Calculated properties

HSE06 predicts that MgAl2S4 (I-42m) has a mass density of 2.241 g/cm3, an average nearest-neighbor distance ⟨dNN⟩ of 2.293 Å, a lattice parameter a of 5.170 Å, a unit-cell edge length c of 11.45 Å and an average distance between S and its 3 nearest neighbours of 2.326 Å.
rev-vdW-DF2 gives La2Pd5P2 (P4/mmm) a DOS near EF (about ±0.4 eV) of 0.317 states/eV per atom.
r2SCAN gives a neutral I vacancy (VI) in trigonal LiIO₃ (P3, trigonal) (30-atom cell) a total spin moment per cell of 1 μ_B and a largest local spin magnetic moment μ_spin of 0.090 μ_B.
r2SCAN predicts that Ru substituting for Co (next to 4 Al, 4 Co and 4 Ta) in TaNbCo3Al3 (P4mm) (1 in 12) has a DOS near EF (about ±0.4 eV) of 0.593 states/eV per atom, a spin polarization near the Fermi level of -5.79 %, a total spin moment per cell of 12.62 μ_B and a largest local spin magnetic moment μ_spin of 1.509 μ_B.
HSE06 gives the (11-20) surface of LaAuZnAs2 (P3m1) (6.5 Å film) a calculated smallest direct gap of 1.204 eV.
r2SCAN predicts that tetragonal ScNbPd₁₄ (P4/mmm, tetragonal) has a lattice parameter a of 5.557 Å and a unit-cell edge length c of 7.888 Å.
rev-vdW-DF2 predicts that SnPtTe3S (P1) has an average distance between S and its 3 nearest neighbours of 2.556 Å.
SG4 gives tetragonal Zr₄GaSi (I422, tetragonal) a DOS near EF (about ±0.4 eV) of 0.880 states/eV per atom.
PBEsol gives a neutral N vacancy (VN) in cubic ZnTa₂N₄ (Fd-3m, cubic) (28-atom cell) a calculated max. energy gap near EF of 0.293 eV and a calculated energy gap between occupied and unoccupied states of 0.000 eV.
r2SCAN+rVV10 predicts that a sheet of CoI3 (C2/m) (3 layers) has a calculated smallest direct gap of 1.033 eV.
PBEsol gives the (001) surface of monoclinic SrMoO₄ (P2₁/c, monoclinic) (7.0 Å film) a conduction band minimum below the vacuum level of 3.37 eV.
r2SCAN gives a neutral I vacancy (VI) (next to 2 Ga, 3 K and 1 Na) in monoclinic K₂NaGaI₄ (P2/m, monoclinic) (32-atom cell, from the pure elements) a defect formation energy of 3.31 eV.
PET-OMat-S (machine-learned potential) predicts that monoclinic Cd₄Hg₆Se₄TeS₅ (Pm, monoclinic) has an enthalpy of formation of -0.32 eV atom⁻¹.
r2SCAN predicts that Zr on the Sc site (ZrSc) (site 2 of 2) in tetragonal MgSc₄Ag₅ (P4/mmm, tetragonal) (1 in 16) has a lattice parameter a of 3.394 Å, a unit-cell edge length c of 17.05 Å, a ⟨d⟩ from the doped site to its 8 NNs of 2.945 Å and a relative change in volume per atom of 0.178 %.
PBEsol predicts that tetragonal YSc₄ (I4/mmm, tetragonal) has a DOS near EF (about ±0.4 eV) of 1.760 states/eV per atom.
AM05 gives SnSi5N8 (F-43m) a me* of 0.47 m_e.
rVV10 gives a neutral O interstitial (Oᵢ) in monoclinic GeC (P2/m, monoclinic) (32-atom cell, Ge-rich) a defect formation energy of -2.27 eV.
PET-MAD-S 1.6 (machine-learned potential) gives a neutral Pt vacancy (VPt) in tetragonal ScHf₂Pt₂ (P4/mbm, tetragonal) (30-atom cell, from the pure elements) a defect formation energy of 2.66 eV.
HSE06 predicts that the (110) surface of monoclinic Y₂NiF₈ (C2/m, monoclinic) (16.5 Å film) has a largest local spin magnetic moment μ_spin of 1.793 μ_B.
r2SCAN predicts that Zn substituting for Mg in Mg2La3Au3Sn (Amm2) (1 in 8) has a DOS near EF (about ±0.4 eV) of 0.597 states/eV per atom.
r2SCAN+D3(BJ) predicts that monoclinic InGa₅TeSe₂S₃ (Cm, monoclinic) has a hole conductivity effective mass (directional harmonic mean) of 0.391 m_e and an energy of mixing ΔE_mix (reference states: InGa₅TeSe₅ and InGa₅TeS₅, both in space group Cm) of 4.252 meV atom⁻¹.
LDA gives the (110) surface of tetragonal IrRhGe₄ (I4₁/amd, tetragonal) (4.2 Å film) a DOS near EF (about ±0.2 eV) of 0.493 states/eV per atom.
r2SCAN gives the (100) surface of Pd4Au5 (I4/mmm) (17.0 Å film) an electron work function of 4.86 eV.
LDA predicts that the (311) surface of Po (Pm-3m) (8.0 Å film) (remark: doubtful: it includes the strain energy of another functional's geometry) has a surface energy σ of 0.38 J/m2.